Computed values

With RPA@PBEsol//r2SCAN+rVV10, we obtain for H2O adsorbed on amorphous HfO2 (F: 6.7 nm⁻²) (coverage 0.84 per nm², intact) (remark: not checked against measurements; one small patch, and a learned potential made the glass; the surface is metastable, as it has a lower form; a bond of the surface opens) an energy of adsorption, negative when adsorption is favorable of -1.23 eV.
With harmonic transition-state theory on r2SCAN+rVV10//rev-vdW-DF2, we obtain for the reaction cymene* → cyclo[C(CH(CH3)2)CHCHC(CH2)CHCH]* + H* on Ru(0001) (cymene: p-cymene) (remark: the same calculation in rev-vdW-DF2 missed its lab check on barriers) a log10 of the forward rate constant in s⁻¹ at 200 °C of 11.9, a log10 of the forward rate constant in s⁻¹ at 300 °C of 12.1, a log10 of the forward rate constant in s⁻¹ at 400 °C of 12.3, a log10 of the backward rate constant in site⁻¹ s⁻¹ at 300 °C and unit coverages of 5.9 and a log10 of the reaction probability per gas-surface collision at 300 °C of 0.0.
With r2SCAN+rVV10, we obtain for a Ga atom (in C2H6Ga; bonded to 2 C, and to 2 O of the surface) of reacted GaMe3 (split into C2H6Ga (on O) and CH3 (on Ga)) on clean amorphous InGaZnO4 surface (coverage 0.86 per nm²) (remark: one small patch, and a learned potential made the glass; other products may be lower) a distance from Ga to its nearest bonded C neighbour of 1.96 Å, a d_max(Ga–C) of 1.97 Å, a closest Ga–O contact distance to the surface of 1.93 Å, a longest Ga–O bond length to the surface of 1.99 Å and a height along the surface normal, measured from the adsorbate-free slab's topmost heavy atom of 0.1 Å.
Calculations on the model's 24 In atoms bonded to four As in the In0.5Ga0.5As in a stack of Al2O3/In0.5Ga0.5As(110) interface with PBEsol on HSE06 geometries (remark: atoms' shifts narrowly missed their lab check; one small model of the interface; the alloy is an ordered stand-in) yield a mean initial-state In 3d binding energy shift relative to the average in the In0.5Ga0.5As interior of 0.01 eV, a minimum initial-state ΔBE(In 3d) vs. mean line in the In0.5Ga0.5As interior of -0.20 eV and a maximum In 3d BE shift in the initial-state approximation, referenced to the mean BE inside the In0.5Ga0.5As of 0.17 eV.
With r2SCAN+rVV10//rev-vdW-DF2, we obtain for H adatom on Mo(321) precovered with 5.4 SiCl per nm² (1.11 nm² cell) (remark: the same calculation in rev-vdW-DF2 missed its lab check on clean surfaces; an adsorbed state may be short-lived; the layer is metastable) an energy of formation from H2(g) of -0.75 eV and a weakening of adsorption relative to the clean surface (positive if weaker) of 0.15 eV.
With harmonic transition-state theory on optB88-vdW//rev-vdW-DF2, we obtain for CH3CH2CH2CH2* → CH3CH2CH2CH* + H* on Rh(111) (remark: the same calculation in rev-vdW-DF2 missed its lab check on barriers) a log10 of the forward rate constant in s⁻¹ at 200 °C of 9.0, a log10 of the forward rate constant in s⁻¹ at 300 °C of 9.7, a log10 of the forward rate constant in s⁻¹ at 400 °C of 10.2 and a log10 of the backward rate constant in site⁻¹ s⁻¹ at 300 °C and unit coverages of 7.6.
Calculations on a Cl atom (in Cl2HMoO2; bonded to Mo; one of 2 alike) of reacted MoO2Cl2 (turned into Cl2HMoO2 (with H from the slab, on Si)) on H/Si(110) (1 ML, one H on each top Si) (coverage 0.80 per nm²) with r2SCAN on r2SCAN+rVV10 geometries (remark: other products may be lower; less sure, as electrons probably drifted into a level that the hole pulls down; a charge-transfer final state, so the main line may lie higher) yield a Bader charge of Cl with the core hole (hole charge included) of 0.11 e and a ΔN_Bader of the adsorbate (core-hole state minus ground state, overestimates charge transfer) of 0.46.
Calculations on the (Va_O + Va_O) complex in ZrHfO4 [Pc, no. 7] (polar orthorhombic phase, Hf and Zr in alternate (001) planes, charge +2, on the O site with 2 Hf at 2.04 to 2.13 Å and 1 Zr at 2.17 Å and the O site with 2 Hf at 2.12 to 2.24 Å and 2 Zr at 2.15 to 2.26 Å) with r2SCAN (remark: such values missed their lab check) yield an initial-state chemical shift of the oxygen 1s binding energy for one atom 3.7 Å from the centre of the defect, referenced to the perfect lattice of 0.65 eV, an initial-state chemical shift of the oxygen 1s binding energy for one atom 3.8 Å from the centre of the defect, referenced to the perfect lattice of 0.29 eV, an initial-state chemical shift of the oxygen 1s binding energy for one atom 3.9 Å from the centre of the defect, referenced to the perfect lattice of 0.25 eV, an initial-state chemical shift of the oxygen 1s binding energy for one atom 4.1 Å from the centre of the defect, referenced to the perfect lattice of 0.34 eV and an initial-state chemical shift of the oxygen 1s binding energy for one atom 4.6 Å from the centre of the defect, referenced to the perfect lattice of 0.50 eV.
Calculations on an O atom (bonded to 2 Ga and 2 Zn; 2.87 Å from the defect) at an O vacancy (charge +2; the missing O was bonded to 1 Ga and 3 Zn; nearest metals Zn at 2.0 Å, Zn at 2.3 Å, Zn at 2.5 Å, Ga at 3.2 Å and Ga at 3.2 Å) in non-crystalline Ga-Zn oxide of metal composition Ga:Zn = 1:1 with LAK on r2SCAN geometries (remark: such values missed their lab check; a learned potential made the glass; includes a lasting rearrangement of the glass) yield a C_Q(¹⁷O) of 2.48 MHz.
With HSE06-D3(BJ)//r2SCAN+rVV10, we obtain for H2 adsorbed on a full inhibitor layer of acetic acid (bound by AcOH + OH* → C2H3O2* + H2O; 5.4 per nm²) on amorphous Al2O3 with 7.2 OH/nm² (1.11 nm² cell) (remark: r2SCAN+rVV10 missed its lab check on layers' densities and losses; one patch of a glass that a learned potential made; the reference surface relaxed to a lower form; the slab has a lower form) a molecular adsorption energy, E(surface + molecule) − E(surface) − E(molecule) of -0.10 eV.
With r2SCAN ΔSCF on r2SCAN+rVV10 geometries, we obtain for a C atom (in C4H15HfN2O3Si; bonded to 3 H and N; C-N 1.45 Å) of the adsorbed product of the step Hf-O-H* + SiH(NMe2)3 → Hf-O-SiH(NMe2)2* + HNMe2 (earlier: HfCl4 binds at O-H and loses Cl as HCl, then H2O replaces the grafted group's Cl with OH, releasing HCl (three times)) on α-cristobalite SiO2(101) surface with 4.9 single silanol groups per nm² (coverage 0.61 per nm²) (remark: not checked against measurements; the product may have lower forms) a C 1s BE shift relative to C coordinated to 3 H and one N in tris(dimethylamino)silane (TDMAS) vapor of -0.10 eV, an initial-state component of the C 1s chemical shift with respect to C with one N and 3 H neighbours in tris(dimethylamino)silane vapour of 0.63 eV and a final-state (screening) part of the C 1s shift (relative to C bonded to 3 H and N in gaseous SiH(NMe2)3) of -0.73 eV.
Calculations on the ligand transfer F* + Al(C2H5)3 → C2H5* + AlF(C2H5)2, which hands C2H5 to a top Ga atom (originally bonded to 3 F and 2 O) on F-terminated β-Ga2O3(010) (11.6 F/nm²) (1.37 nm² cell) with ωB97M-V//r2SCAN+rVV10 (remark: r2SCAN+rVV10 missed its lab check on barriers; a ligand has nearly transferred in the adsorbed state; the saddle may be that of another motion; the surface is metastable, as it has a lower form) yield a reaction barrier with respect to the adsorbed reactant of 0.28 eV.
Calculations on rutile TiO2 with 2 Al for Ti and 1 O vacancy in 16 formula units (lowest arrangement found, (101) film clamped to the lattice of SnO2, space group P1, the ideal rutile cell's axes) with r2SCAN+rVV10 (remark: not checked against measurements; the rutile cell can't hold a distortion that may lower it; for one orientation of the dopants; undoped rutile TiO2 comes out much too soft; includes local shifts around the defects) yield a mean polar off-centring of titanium along the a axis of 0.014 Å, an average polar displacement of Ti along b of 0.020 Å, an average Ti polar off-centering along c of 0.061 Å and a point-charge polarization with formal ionic charges of 11.5 μC cm⁻².
With transition-state theory on optB88-vdW//r2SCAN+rVV10, we obtain for the reaction O-H* + HfCp(NMe2)3 → O-Hf(C5H5)(NMe2)2* + HNMe2 (HfCp(NMe2)3 = (cyclopentadienyl)tris(dimethylamido)hafnium) on hydroxylated monoclinic ZrO2(-111), with 4.5 bridging OH per nm² (1.33 nm² cell, gas at 10 Pa) (remark: r2SCAN+rVV10 missed its lab check on sticking probabilities; a lower, reacted state exists; includes a rearrangement of the surface) a log₁₀ of the net reaction rate per surface site (s⁻¹) at 150 °C, side reactions ignored of 4.1, a log₁₀ of the net reaction rate per surface site (s⁻¹) at 250 °C, side reactions ignored of 4.0, a log₁₀ of the net reaction rate per surface site (s⁻¹) at 350 °C, side reactions ignored of 3.3 and a log₁₀ of the net reaction rate per surface site (s⁻¹) at 450 °C, side reactions ignored of 2.2.
With PBEsol + transition-state theory with r2SCAN vibrations, we obtain for the Y adatom on Al/Y-terminated D019 Al3Y(10-10) (ideal cut, lowest-energy termination) (remark: the same calculation in r2SCAN missed its lab check on pure metals' adatoms) a base-10 logarithm of the defect diffusion coefficient (cm²/s) parallel to [001] at 300 °C of -18.8, a log10 [δ_sD_s (cm³/s)] along [001], 100 °C, stoichiometric compound of -53.9, a log10 [δ_sD_s (cm³/s)] along [001], 300 °C, stoichiometric compound of -38.0 and a log10 [δ_sD_s (cm³/s)] along [001], 400 °C, stoichiometric compound of -33.6.
Calculations on the band of the rock of CH2 bonded to C and N (mixed with the rock of CH3 bonded to C; rock of CH3 bonded to N; the higher in wavenumber of 2 such; 2 modes per cell) at the reacting site after the step O-H* + Hf(NEtMe)4 → O-Hf(NEtMe)3* + HNEtMe on Ge(100)-(2×1), with one OH and one H on each dimer, and every OH on the same side of the row (1.3 nm² cell) with PBEsol (remark: the product may have lower forms) yield a harmonic band position averaged over modes with intensities as weights of 1113 cm⁻¹.